Calculated properties

With PET-OMAD-S (machine-learned potential), we obtain for BrCl<sub>3</sub>CsRbTl<sub>2</sub> (Pm) a bulk modulus of 18 GPa.
With MACE-MPA-0 (machine-learned potential), we obtain for AgCo<sub>4</sub>Sn (F-43m) a bulk modulus of 144 GPa.
Calculations on monoclinic ZnHg4SSeTe3 (Cm) with PET-MAD-S 1.6+D3(BJ) (machine-learned potential) yield a bulk modulus of 46 GPa.
Calculations on monoclinic RhClBr2 (C2/m) with MACE-MPA-0+D3(BJ) (machine-learned potential) yield a bulk modulus of 29 GPa.
With DFT-PBEsol, we obtain for InSiZr<sub>6</sub> (Pm-3) a bulk modulus of 111 GPa.
With hybrid DFT (HSE06), we obtain for ScNb2B6 (P6/mmm) a bulk modulus of 276 GPa.
Calculations on Mg4CdS5 (I-4m2) with DFT-PBEsol yield a bulk modulus of 59 GPa.
With DFT-PBEsol, we obtain for MgCd3Ge2O8 (R-3m) a bulk modulus of 156 GPa.